ordered Mg₀.₇₅Zn₀.₂₅Se [Cm, No. 8] by PBE+D3 → electron band mass 0.17 m_e
cubic rubidium selenide, (001)-plane biaxial strain: +2.4% by PBE → electron band mass 0.32 m_e